Calculated properties

monoclinic HfO2, defect pair of H at an interstitial site and an O-site vacancy, 4-fold Hf-coordinated O site, mean distance 2.20 Å, total magnetic moment 0 μB for q = -1 and 1 μB for q = -2 by HSE06 (remark: the host also self-traps holes; such energies were too low in their lab check) → vertical emission energy if radiative (hole capture at charge -2) 4.67 eV
α-quartz GeO2 (space group P3_121, no. 152), defect pair of a N-for-O substitution and an Al-for-Ge substitution, charge 0, spin 1, about C1 symmetry, nucleus: O with 1 Al at 1.71 Å and 1 Ge at 1.72 Å, 2.76 Å from the atom with the most spin by HSE06 → principal ¹⁷O hyperfine value (smallest in size) -1.59 MHz, principal ¹⁷O hyperfine value (middle in size) -2.06 MHz, principal ¹⁷O hyperfine value (largest in size) -14.3 MHz, core-polarization part of the isotropic ¹⁷O hyperfine coupling 3.44 MHz